First-principles data

formula, method, remark, distance to the nearest Al atom (at the easiest hop's saddle) [Å], height above the clean surface's outermost atom (at the easiest hop's saddle) [Å], magnitude of its Hirshfeld spin moment (at the easiest hop's saddle) [μB]
a single W adatom on Al(111) with Sn in a quarter of its top layer, r2SCAN+rVV10, the added element's arrangement is assumed, 2.39, 0.61, 1.00